Simulation summary

α-quartz SiO2 (space group P3221), N on O's site next to S on O's site, charge +1, atom: S with 1 N at 1.74 Å and 2 Si at 2.19 to 2.29 Å, part of the defect / HSE06 ΔSCF on r²SCAN geometries (remark: such values missed their lab check, which had only other elements) / S 2p XPS chemical shift vs. S on the O site (q = 0) 3.70 eV
the reaction SiH* → H* + Si* on Si-terminated C49-TiSi2(021) (axes a < c < b) / optB88-vdW//rev-vdW-DF2 (remark: not checked against measurements) / Δ$_r$E for separately adsorbed species -0.03 eV
the reaction Ru(Me-amd)* + O* → Ru* + CH3NC(CH3)(O)NCH3* on Ru(0001), Me-amd: N,N'-dimethylacetamidinate / optB88-vdW//rev-vdW-DF2 (remark: the same calculation in rev-vdW-DF2 missed its lab check; the saddle is only one stage's, and another may be higher; DFT didn't follow the whole path) / E$_a$ relative to separately adsorbed reactants 2.47 eV
otherwise H-covered Si(110), band of the antisymmetric deformation of CH3 bonded to Si (2 modes per cell) at the reacting site before the step SiH2CH3* → SiH* + CH4(g) (at two bonded surface atoms (Si-SiH2CH3 and Si-H)), 1.3 nm² cell / rev-vdW-DF2 / harmonic vibrational frequency (intensity-weighted average) 1403 cm⁻¹
isolated slab with 6 metal-atom layers built from bulk ferroelectric Pca21 ZrO$_2$ in the (100) orientation, polar axis [001], 1 added O (peroxo) per side per 26 Å² cell / r²SCAN+rVV10 (remark: not checked against measurements; it may have no barrier to the lower form; only metastable) / E$_{surf}$ (mean of both faces, relative to the crystal and free O2 at 0 K) 1.7 J/m² / relative energy (references: bulk monoclinic P21/c and free O$_2$, 0 K) 497.5 meV per cation / E$_{ads}$ per O bound as peroxide (vs. bare film + O$_2$, negative if favorable) -0.061 eV / ΔE above the lowest-energy configuration found for the same film 8 meV per cation / abs(E$_{vac}$(top face) − E$_{vac}$(bottom face)) 0.00 eV / IP − IP_bare (each from the bulk valence band edge and averaged over both faces) -0.09 eV
amorphous multicomponent oxide with In, Ga and Zn cations in a mole ratio of 2:1:2, Ga atom (bonded to 5 O; 3.33 Å from the defect) at interstitial H (charge +1; as a hydroxyl; nearest metals Ga at 2.3 Å, Ga at 2.3 Å, Zn at 2.7 Å, In at 2.8 Å and Zn at 3.0 Å) / HSE06 on r²SCAN geometries (remark: such values missed their lab check; a learned potential made the glass) / nuclear quadrupole coupling constant C_Q of ⁷¹Ga 14.9 MHz
gas-phase W(CO)$_3$(PH$_3$)⁺ production via e⁻ + W(CO)$_4$(PH$_3$) → W(CO)$_3$(PH$_3$)⁺ + CO + 2e⁻ / ωB97M-V//ωB97X-D3(BJ) (remark: not checked against measurements; far from the other functionals) / thermodynamic threshold (T = 0 K) 9.08 eV
bare amorphous Al2O3, surface Al atom (bonded to 5 O; 2.4 Å below the adsorbate-free surface's top heavy atom) beside reacted AlMe2Cl (split into C2H6Al (on Al and O) and Cl (on Al)), coverage 0.90 per nm² / HSE06 ΔSCF on r²SCAN+rVV10 geometries (remark: its lab check passed, but had no case like this; one small patch, and a learned potential made the glass; its calibration, in a metal, may not carry over; other products may be lower) / E$_B$(Al 2p3/2) (adsorbate-free surface E$_{vac}$ = 0, calibrated to one experimental line) 80.00 eV
H$_2$O$_2$ on O-capped TiN(111), one full O layer on the next layer's N sites, coverage 1.08 per nm², reacted: split into 2 × OH (on Ti), 1 O-O bond opened / RPBE (remark: not checked against measurements; an idealized termination; other products may be lower) / ΔE$_{ads}$, reactive, from the gas phase (exothermic < 0) -4.29 eV
amorphous Ga-Zn oxide (Ga:Zn = 1:5), O atom (neighbours Zn at 1.97 Å (which has 4 O), Ga at 1.97 Å (5 O), Zn at 2.03 Å (5 O); 3.22 Å from the defect) at an O vacancy holding two H (charge 0; as two H on metals; the missing O was bonded to 2 Ga and 1 Zn; nearest metals Ga at 1.7 Å, Zn at 1.9 Å, Ga at 2.9 Å, Zn at 3.4 Å and Zn at 3.6 Å) / LAK ΔSCF on r²SCAN geometries (remark: not checked against measurements; a learned potential made the glass; includes a lasting rearrangement of the glass) / O 1s BE shift vs. mean O BE of the defect-free film -0.86 eV
selenium–tin neutral-atom pair in isolation, lowest-energy electronic solution found, vs. two non-interacting atoms / scalar-relativistic r²SCAN (remark: not checked against measurements) / energy relative to the separated atoms at R = 1.3 Å 50.41 eV / energy relative to the separated atoms at R = 1.4 Å 32.06 eV / energy relative to the separated atoms at R = 1.5 Å 19.60 eV / energy relative to the separated atoms at R = 1.6 Å 11.05 eV / energy relative to the separated atoms at R = 1.8 Å 1.258 eV / energy relative to the separated atoms at R = 2 Å -3.001 eV
C (space group Fd-3m), O on C's site, charge +1, 1 unpaired electron, no free-carrier scattering, 1e20 defects/cm³ / r²SCAN + T-matrix and Boltzmann transport (remark: this method missed its lab check on dopants that give free carriers; leaves out scattering by the defect's spin or reorientation) / lattice thermal conductivity (LTC) at T = 200 K 1870 W/mK / lattice thermal conductivity (LTC) at T = 400 K 633 W/mK / lattice thermal conductivity (LTC) at T = 600 K 486 W/mK